DFT results

Task: estimate the PBEsol result for InAg2CuP2O8 (space group C2/m, monoclinic) (remark: doubtful: the cell and its end members may not have kept one structure).
Answer: energy of mixing from Ag3InP2O8 and Cu3InP2O8 in the C2/m structure -23.91 meV/atom